{"compound": "S1 Sn1 Te1", "space_group": "P3m1, trigonal", "method": "PBE+D3(BJ)", "density of states N(E) averaged over approximately E_F ± 0.4 eV [states/eV per atom]": 0.371}
{"compound": "zeta′-Au₅Sn", "system": "Ge-on-Sn substitution (Ge_Sn), substituted fraction x = 1/4", "method": "GGA-PBE", "remark": "doubtful", "density of states N(E) averaged over approximately E_F ± 0.4 eV [states/eV per atom]": 0.278}
{"compound": "C3 Nb1 Ta5", "space_group": "Cm, monoclinic", "system": "vanadium-on-Ta substitution (site 1 of 5), dopant: V, 5%", "method": "r²SCAN", "density of states N(E) averaged over approximately E_F ± 0.4 eV [states/eV per atom]": 0.276}
{"compound": "Ir1 O4 Ti1", "space_group": "P-42₁m, tetragonal", "system": "neutral Ir-site vacancy (V_Ir), 24-atom supercell", "method": "GGA-PBEsol", "density of states N(E) averaged over approximately E_F ± 0.4 eV [states/eV per atom]": 0.481}
{"compound": "C1 Hf3 N3 Zr1", "space_group": "Pmm2, orthorhombic", "system": "neutral B interstitial defect (Bᵢ), 32-atom supercell", "method": "GGA-PBE", "density of states N(E) averaged over approximately E_F ± 0.4 eV [states/eV per atom]": 0.221}
{"compound": "Mo1 Ru1", "space_group": "P-6m2, hexagonal", "system": "neutral Ru-site vacancy (V_Ru), 36-atom supercell", "method": "GGA-PBE", "density of states N(E) averaged over approximately E_F ± 0.4 eV [states/eV per atom]": 0.965}
{"compound": "La2MgIn9", "space_group": "P-3m1", "system": "neutral La interstitial, 36-atom cell", "method": "r²SCAN", "density of states N(E) averaged over approximately E_F ± 0.4 eV [states/eV per atom]": 0.482}
{"compound": "Co3 Ta1 Ti2", "space_group": "Cm, monoclinic", "method": "GGA-PBEsol", "density of states N(E) averaged over approximately E_F ± 0.4 eV [states/eV per atom]": 0.993}
{"compound": "ScTaPt2Ga2", "space_group": "Pmc21", "system": "neutral Ga-on-Sc antisite, 24-atom cell", "method": "r²SCAN", "density of states N(E) averaged over approximately E_F ± 0.4 eV [states/eV per atom]": 0.556}
{"compound": "tantalum carbide", "space_group": "P6₃mc, hexagonal", "system": "P-on-C substitution (P_C) (site 1 of 2), substituted fraction x = 1/16", "method": "r²SCAN", "density of states N(E) averaged over approximately E_F ± 0.4 eV [states/eV per atom]": 0.408}
{"compound": "In6PAs3Sb2", "space_group": "P3m1", "system": "neutral As interstitial, 36-atom cell", "method": "GGA-PBE", "density of states N(E) averaged over approximately E_F ± 0.4 eV [states/eV per atom]": 0.420}
{"compound": "N3 Ti1 Zr2", "space_group": "P-3m1, trigonal", "system": "neutral Ti-site vacancy (V_Ti), 24-atom supercell", "method": "GGA-PBEsol", "density of states N(E) averaged over approximately E_F ± 0.4 eV [states/eV per atom]": 0.309}
{"compound": "pyrite-type copper diselenide", "method": "GGA-PBE", "density of states N(E) averaged over approximately E_F ± 0.4 eV [states/eV per atom]": 0.569}
{"compound": "TiVGe2", "space_group": "Pmm2", "method": "GGA-PBEsol", "density of states N(E) averaged over approximately E_F ± 0.4 eV [states/eV per atom]": 0.711}
{"compound": "cubic Laves phase NaPt₂", "system": "neutral O interstitial defect (Oᵢ), 24-atom supercell", "method": "GGA-PBE", "density of states N(E) averaged over approximately E_F ± 0.4 eV [states/eV per atom]": 0.471}
{"compound": "Ni1 Si2 Ti1", "space_group": "P4/mmm, tetragonal", "system": "Zr-on-Ti substitution (Zr_Ti), dopant: Zr, 25%", "method": "GGA-PBE", "density of states N(E) averaged over approximately E_F ± 0.4 eV [states/eV per atom]": 0.486}